{"compound": "pair of neutral Cr and Ni atoms in vacuum", "system": "lowest electronic state found, relative to the separate atoms", "method": "scalar-relativistic MP2", "remark": "not checked against measurements", "E_int at R = 0.25 Å [eV]": 7348.9, "E_int at R = 0.3 Å [eV]": 4728.1, "E_int at R = 0.35 Å [eV]": 3213.4, "E_int at R = 0.4 Å [eV]": 2283.5, "E_int at R = 0.45 Å [eV]": 1606.0, "E_int at R = 0.5 Å [eV]": 1118.8}
{"compound": "pair of neutral Co and Zn atoms in vacuum", "system": "lowest electronic state found, relative to the separate atoms", "method": "scalar-relativistic MP2", "remark": "not checked against measurements; less sure, as one determinant describes the pair poorly", "E_int at R = 1.3 Å [eV]": 22.99}
{"compound": "pair of neutral Si and Cr atoms in vacuum", "system": "lowest electronic state found, relative to the separate atoms", "method": "scalar-relativistic MP2", "remark": "not checked against measurements", "E_int at R = 0.15 Å [eV]": 11459.2, "E_int at R = 0.2 Å [eV]": 6552.1, "E_int at R = 0.25 Å [eV]": 4171.4, "E_int at R = 0.3 Å [eV]": 2806.0, "E_int at R = 0.35 Å [eV]": 1899.7, "E_int at R = 0.4 Å [eV]": 1325.7}
{"compound": "an isolated pair of neutral Li and Ti atoms", "system": "lowest electronic state found, relative to the separate atoms", "method": "scalar-relativistic PBE0", "remark": "not checked against measurements", "E_int at R = 2.2 Å [eV]": -0.340}